DFT results

Calculations on monoclinic UMo5O16 with r2SCAN+U yield a number of 6d electrons per uranium atom in filled states of 1.4, a band center ε_6d − E_VBM of occupied U states of -4.54 eV, a number of 5f electrons per uranium atom in filled states of 2.4, a band center ε_5f − E_VBM of occupied U states of -2.23 eV, a number of 4d electrons per molybdenum atom in filled states of 3.4 and a band center ε_4d − E_VBM of occupied Mo states of -5.02 eV.

With r²SCAN, we obtain for Y3Rh2Ge2 (space group Pbcm) a number of 4d electrons per yttrium atom in filled states of 2.0, an Y 4d-band center vs. EF (occupied states) of -2.42 eV, a number of 4d electrons per rhodium atom in filled states of 8.4, a Rh 4d-band center vs. EF (occupied states) of -2.75 eV, a number of 4s electrons per germanium atom in filled states of 1.3 and a Ge 4s-band center vs. EF (occupied states) of -9.10 eV.

With r²SCAN, we obtain for Y3Ir2PtIn3 (space group P-62m) a number of 4d electrons per yttrium atom in filled states of 2.0, an Y 4d-band center vs. EF (occupied states) of -2.58 eV, a number of 5d electrons per iridium atom in filled states of 8.2, an Ir 5d-band center vs. EF (occupied states) of -2.34 eV, a number of 5d electrons per platinum atom in filled states of 9.0 and a Pt 5d-band center vs. EF (occupied states) of -3.52 eV.

Calculations on LiGdNiPb (space group F-43m) with r²SCAN yield a number of 6s electrons per lead atom in filled states of 1.4, a band center ε_6s − E_VBM of occupied Pb states of -9.14 eV, a number of 6p electrons per lead atom in filled states of 3.3 and a band center ε_6p − E_VBM of occupied Pb states of -2.54 eV.

With r2SCAN+U, we obtain for NaLiMoF6 (space group C2/c) a number of 4d electrons per molybdenum atom in filled states of 3.4, a band center ε_4d − E_VBM of occupied Mo states of -3.82 eV, a number of 2p electrons per fluorine atom in filled states of 5.6 and a band center ε_2p − E_VBM of occupied F states of -4.12 eV.

With r2SCAN+U, we obtain for GdNi2O4 (space group Fd-3m) a number of 2p electrons per oxygen atom in filled states of 5.0 and an O 2p-band center vs. EF (occupied states) of -3.16 eV.

Calculations on trilithium heptaphosphide (space group P212121) with r²SCAN yield a number of 3p electrons per phosphorus atom in filled states of 3.6 and a band center ε_3p − E_VBM of occupied P states of -3.33 eV.

Calculations on Ni2PtSe6 (space group C2/m) with r2SCAN+rVV10 yield a number of 3d electrons per nickel atom in filled states of 8.6, a Ni 3d-band center vs. EF (occupied states) of -2.88 eV, a number of 5d electrons per platinum atom in filled states of 8.4, a Pt 5d-band center vs. EF (occupied states) of -4.39 eV, a number of 4p electrons per selenium atom in filled states of 4.3 and a Se 4p-band center vs. EF (occupied states) of -3.87 eV.